Q: What does PBEsol give for the band of the C-H stretch of CH bonded to two C and Hf (5 modes per cell) at the reacting site after the step O-H* + HfCp(NMe2)3 → O-Hf(C5H5)(NMe2)2* + HNMe2 on Q³ α-cristobalite SiO$_2$(101) surface (4.9 SiOH nm⁻²) (supercell cross-section 1.6 nm²) (remark: not checked against measurements; the product may have lower forms; rough, from few k-points)?
A: The infrared intensity (per cell, summed over both in-plane directions) is 21 km/mol.

Q: What does PBEsol give for the band of the C-H stretch of CH bonded to three C (mixed with the motion of the slab's own bonds; 16 modes per cell) on diamond(100)-(2×1), with one H on each dimer atom (1.0 nm² cell) (remark: not checked against measurements; rough, from few k-points)?
A: The infrared intensity (per cell, summed over both in-plane directions) is 380 km/mol.